First-principles data

Calculations on monoclinic Pt₆Si₅ (No. 11) with DFT-r2SCAN yield a theoretical density of 12.94 g/cm^3, an energy relative to competing phases of -2 meV/atom, an energy of cohesion of 5.93 eV atom⁻¹ and a density of states at the Fermi level of 0.12 per eV per atom. Experimentally, it has a density of 13.373 g/cm³ (X-ray). Calculations on Li3Ti4O8 (Cm) with DFT-r2SCAN yield a theoretical density of 4.10 g/cm^3, an energy relative to competing phases of 9 meV/atom, an energy of cohesion of 6.05 eV atom⁻¹ and a density of states at the Fermi level of 0.16 per eV per atom. With r2SCAN's bands fitted to HSE06's (with spin-orbit coupling), we obtain for tetragonal BiCuOSe (bismuth copper selenium oxide) (No. 129) (temperature: 600, bands: hse06, carriers: holes, doping: 19) a bandgap of the input band structure (HSE06 with SOC) of 0.77 eV. With r2SCAN+rVV10, we obtain for rhombohedral (H₃O)NO₃ (oxonium nitrate) (No. 146) a magnetic moment of 0.00 μB per atom.